Simulation summary

## the reaction Ti(CH3NCH2)* → Ti* + CH3NCH2* on Al-terminated γ-TiAl(110)
optB88-vdW//rev-vdW-DF2 results
remark: the same calculation in rev-vdW-DF2 missed its lab check; the surface itself rearranges; a much lower path may exist
energy barrier for the surface reaction from the adsorbed initial state: 1.69 eV

## bare AlN(10-10), surface N atom (bonded to 2 Al, and to C of the adsorbate; 0.1 Å above the adsorbate-free surface's top heavy atom) beside reacted CF2 (split into CF (on Al and N) and F (on Al)), coverage 1.08 per nm²
r2SCAN ΔSCF on r2SCAN+rVV10 geometries results
remark: its lab check passed, but had no case like this; other products may be lower
N 1s core-electron binding energy (CEBE) from the adsorbate-free substrate's vacuum level on a scale anchored to one measured line: 402.61 eV
N 1s BE shift from the substrate signal: 1.50 eV
initial-state part of BE(N 1s) − BE(substrate N 1s): 1.01 eV
final-state contribution to the N 1s core-level shift relative to the substrate peak: 0.49 eV

## bare ruthenium(0001), reaction Ru(tmm)(CO)3 → Ru(tmm)(CO)2* + CO* (Ru(tmm)(CO)3 = tricarbonyl(trimethylenemethane)ruthenium) at a full inhibitor layer of acetic acid (bound by AcOH → C2H3O2* + ½ H2; 7.6 per nm²), less one molecule per cell,, 1.57 nm² cell
optB88-vdW//r2SCAN+rVV10 results
remark: not checked against measurements; from a constrained structure, not a true saddle; the inhibitors move aside, over an unknown barrier
apparent barrier (transition state vs. separated reactants): 2.69 eV
energy barrier with respect to the adsorbed state: 3.28 eV
ΔE‡ shift of the TS level by the inhibitor (inhibited − uninhibited, best site on each): 5.84 eV

## reaction Rh(acac)3(g) + 9 HCHO(g) → Rh(s) + 9/2 C2H4(g) + 15 CO(g) + 21/2 H2(g), acac: acetylacetonate
ωB97M(2) with measured sublimation enthalpies results
remark: the same calculation in ωB97M-V missed its lab check
enthalpy of reaction at 298 K: 7.12 eV

## bare W(110) vs. amorphous Si3N4 (4.3 nm⁻² NH2, 4.3 nm⁻² NH), initial uptake of trichloro(cyclopentadienyl)hafnium after the inhibitor aniline (100 Pa; a layer with a one-molecule gap in each cell wherever it stays), precursor at 10 Pa
transition-state theory on optB88-vdW//r2SCAN+rVV10 (no better than guessing on published processes) results
remark: r2SCAN+rVV10 missed its lab check on sticking probabilities; first steps on ideal surfaces, not a film's selectivity; one patch of a glass that a learned potential made; the slab has a lower form; this approach missed its lab check on selectivity; uptake on W(110) may be too high
orders of magnitude by which uptake on W(110) is faster than on Si3N4 at 150 °C: 0.4
orders of magnitude by which uptake on W(110) is faster than on Si3N4 at 250 °C: 1.5
orders of magnitude by which uptake on W(110) is faster than on Si3N4 at 350 °C: 2.4

## Ge–Si bond-breaking reaction in the etching of SiGe by aqueous OH⁻ with N(CH3)4⁺, modeled by the GeH2(SiH3)-SiH3 cluster, 3 further explicit waters, etchant at 1 mol/L, its parts already together, direct path with no adduct
ωB97M-V/C-PCM//B3LYP-D4 results
remark: this method missed its lab check; the change with temperature is unreliable; ωB97M-V's barriers for Ge and SiGe are far above those from measured etch rates
log10 of the reaction rate per bond in 1/s from the Eyring equation at 80 °C with the preassociated etchant complex at 1 M: -4.5

## one Ta atom on substrate-free monolayer 1H-MoS2 with an isolated O_S point defect in the top S sublayer
HSE06+rVV10 on r2SCAN+rVV10 geometries results
remark: not checked against measurements; a trap on the path costs more to leave; from below, a trap on the path costs more to leave
ΔE‡ for downward passage through the sheet, relative to the landing site on the upper face: 2.28 eV
penetration barrier from below, relative to the landing site: 0.96 eV

## first transition state in the aqueous cleavage of the Ge-Ge bond of GeH(GeH3)(OH)-GeH3 (a cluster model of germanium) by water, 3 further explicit waters, in pure water, direct path with no adduct; at this point: Ge-O forms and Ge-Ge breaks
ωB97M-V/SMD//B3LYP-D4 results
Ge-Ge WBO (bond to leaving group): 0.06
charge of the central Ge in Knizia's intrinsic atomic orbital scheme: 1.01 e
net atomic charge of the leaving Ge from IAO population analysis: -0.41 e
Ge-O Wiberg bond order (forming bond): 0.60

## Si-on-Pt antisite defect 4.0 Å under the Si-terminated (011) face of PtSi, axes b < a < c
BEEF-vdW on rescaled rev-vdW-DF2 geometries results
remark: the same calculation in rev-vdW-DF2 missed its lab check on pure metals
reaction energy ΔE for host + Si(s) → Si-substituted host + Pt(s): 2.70 eV

## [MoO2(OH)(H2O)3]⁺ = [MoO2(OH)2(H2O)] + H2O + H⁺ (aqueous)
PBE0-D3(BJ)/SMD//B3LYP-D4 with 12 explicit outer waters results
remark: the same calculation in ωB97M-V/SMD missed its lab check; the method's mean absolute error on like measurements is 2.2 log units
pK_a at 25 °C: 0.9

## Mg substituting for Cu at the (101)[010] symmetric tilt grain boundary in θ-CuAl2, 1.08 solute atoms per nm²
DFT (PBEsol) results
remark: not checked against measurements; a lower structure of the clean boundary exists
segregation energy at the most favourable site relative to the corresponding bulk CuAl2 site, negative if bound: -0.23 eV

## low-density a-InGaZnO4 model with ρ = 5.24 g·cm⁻³, O atom (bonded to 1 Ga and 3 Zn at 1.82 to 2.09 Å), defect-free, quenched sample 4
LAK on r2SCAN geometries results
remark: such values missed their lab check; a learned potential made the glass
¹⁷O quadrupole coupling constant (C_Q): -2.76 MHz

## silicon (100) surface in the 2×1 reconstruction with one fluorine atom bonded to each dimer atom, C atom (in CH3; bonded to 3 H, and to Si of the surface) of reacted GaMe3 (split into C2H6Ga (on Si) and CH3 (on Si)), coverage 0.85 per nm²
PBEsol ΔSCF on r2SCAN+rVV10 geometries results
remark: not checked against measurements; other products may be lower
chemical shift ΔE_b of the C 1s core level relative to C with 3 H and one Ga as bonded neighbours in an isolated Ga(CH3)3 molecule: -0.04 eV

## 4-layer stack of BN in Ab Ca Ac Ca stacking, sites lettered from the bottom, anions in capitals
HSE06 on r2SCAN+rVV10 geometries results
remark: not checked against measurements
theoretical energy gap: 5.63 eV

## copper (Cu) in #225, substitutional Mo on the Cu site at the (111) intrinsic stacking fault
DFT (r2SCAN) results
remark: this method missed its lab check
Δγ per 1% of sites (dilute random solution estimate): 3.0 mJ/m²

## amorphous 2:1:1 indium-gallium-zinc oxide, Zn atom (bonded to 3 O; to 4 O without the defect; 1.54 Å from the defect) at an O vacancy (charge 0; the missing O was bonded to 2 Ga and 1 Zn; nearest metals Zn at 1.5 Å, Ga at 1.6 Å, Ga at 2.3 Å, Ga at 2.5 Å and Ga at 3.4 Å)
DFT (r2SCAN) results
remark: not checked against measurements; a learned potential made the glass; with the core hole its sign may differ
Zn 1s XPS binding energy shift (initial-state approximation) referenced to the mean of all Zn sites in the defect-free film: 0.73 eV
defect-induced initial-state shift in the Zn 1s binding energy of the same atom: 0.58 eV

## dissociation of adsorbed HCOOH into adsorbed HCOO and H on F-precovered Mo(110) (10.7 F atoms per nm²), 1.12 nm² cell
harmonic transition-state theory on r2SCAN+rVV10//rev-vdW-DF2 results
remark: the same calculation in rev-vdW-DF2 missed its lab check on clean surfaces' barriers; the layer has a lower arrangement that the search missed; the barrier may be too high, as the path starts above the reactants' lowest state; any barrier to entering the layer is left out
log10 of the reactive sticking probability at 300 °C, assuming no blocking by the layer: 0.0

## first transition state in the aqueous cleavage of the Si-O bond of Si(OH)3-OH by HF2⁻, no further explicit waters, etchant at 1 mol/L, associative path; at this point: Si-F forms
ωB97M-V/SMD//B3LYP-D4 results
Wiberg bond index (WBI) for the Si-O bond to the departing group: 0.72
charge of the central Si in Knizia's intrinsic atomic orbital scheme: 1.92 e
net atomic charge of the leaving O from IAO population analysis: -0.93 e
Si-F Wiberg bond order (forming bond): 0.22

## gas-phase dissociation Sn(OMe)4 → Sn(OMe)3 + OCH3
r2SCAN-D4//ωB97X-D3(BJ) results
remark: not checked against measurements
BDE at 0 K: 2.72 eV

## amorphous Ga2O3, O atom (bonded to 3 Ga; 3.52 Å from the defect) (the higher in coupling of 2 such) at an O vacancy (charge +2; the missing O was bonded to 3 Ga; nearest metals Ga at 1.9 Å, Ga at 2.0 Å, Ga at 2.1 Å, Ga at 2.7 Å and Ga at 2.9 Å)
LAK on r2SCAN geometries results
remark: such values missed their lab check; a learned potential made the glass
¹⁷O quadrupole coupling constant (C_Q): 5.48 MHz

## aqueous [In(CH2N5)(CH3N5)(OH)(H2O)3]⁺, octahedral, singlet, ligand bound by 2 ring N, protonated at ring N; ligand, in any protonation state: 5-aminotetrazolate
ωB97M-V/SMD//B3LYP-D4 with no outer waters results
HOMO energy level (E_HOMO): -9.571 eV
energy of the lowest unoccupied molecular orbital (which may be diffuse): 0.276 eV
solvation energy ΔE_solv in implicit solvent: -384.2 kJ/mol
dipole moment about the center of mass: 15.87 D

## non-crystalline Zr2Al2O7, one He atom, at one cell's lowest site, centred 2.18 Å from the nearest atom of the undisturbed glass, closest contact He to O 2.32 Å
r2SCAN+rVV10 results
remark: not checked against measurements; a learned potential made the glass
E_sol (vs. free gas, < 0 if bound): 0.48 eV
zero-point energy correction to the solution energy: 0.07 eV

## gaseous Ti(NMe2), name: (dimethylamido)titanium
CCSD(T)//ωB97X-D3(BJ) results
remark: not checked against measurements
vertical detachment energy of the anion: 0.88 eV

## (22-45) TB in WC-type MoP
DFT (r2SCAN) results
r_max of interstitial sites (site centre to nearest nucleus): 2.13 Å